## Ga3Al5Au4 (P-42m), P-42m-type order, 42% pairs of dissimilar atoms
MACE-MPA-0 (machine-learned potential) results
energy relative to the ordered P-43m structure: -6.607 meV atom⁻¹

## Sn3SiC4 (Amm2), Imm2 site ordering
HSE06 results
remark: doubtful: it includes the strain energy of another functional's geometry
energy relative to the ordered P-43m structure: 34.19 meV atom⁻¹

## ZnCd3S4 (P-43m), P-42m order
PET-MAD-S 1.6 (machine-learned potential) results
energy relative to the ordered P-43m structure: 0.000 meV atom⁻¹

## InAl3P4 (Amm2), Imm2 site ordering
revTPSS results
remark: doubtful: it includes the strain energy of another functional's geometry
energy relative to the ordered P-43m structure: 6.674 meV atom⁻¹